DFT-r2SCAN run on CaPd₆Au₂ [P4₂/mnm, tetragonal] finished: principal component of the electric field gradient at the gold site = -8.15 ×10²¹ V/m², EFG asymmetry (Au) = 0.30
DFT-r2SCAN run on TlRaIO₆ [P312, trigonal] finished: root mean square atomic displacement (O, ∥ c, 298 K) = 0.131 Å, rms displacement of O perpendicular to c at 298 K = 0.122 Å
DFT-r2SCAN run on Sc2FeAl [P4/mmm] finished: average iron spin moment with its induced spin polarisation included = 1.24 μ_B
DFT-r2SCAN run on Cu₂Cd₀.₂₅Co₀.₇₅SnS₄ [I4̄2m, tetragonal], randomly mixed alloy finished: total spin moment per atom = 0.00 μB/atom, (V − V_Vegard)/V_Vegard = -0.2 %
r²SCAN with HSE06 band edges run on natrotantite (Na₂Ta₄O₁₁), tantalum self-interstitial (Taᵢ), growth conditions giving the lowest defect formation energy (remark: further charges may be stable) finished: defect formation energy of the +1 charge state for EF at the valence band edge = 0.59 eV
DFT-HSE06 run on rhombohedral lanthanum aluminum oxide [R3̄c, rhombohedral], hafnium-on-aluminum substitution neighboring a fluorine-on-oxygen substitution (Hf_{Al}–F_{O}) finished: pairing energy (positive means attraction) for F_{O}• + Hf_{Al}• + e⁻ → (F_{O}-Hf_{Al})• = -0.43 eV
DFT-r2SCAN run on Ce(BH₄)₃ [Fm3̄c, cubic] finished: net magnetization = 0.00 μB/atom
r²SCAN + SOC run on TiNbCo2 [P4/mmm] finished: orbital moment per Ti atom (M ∥ a) = -0.015 μ_B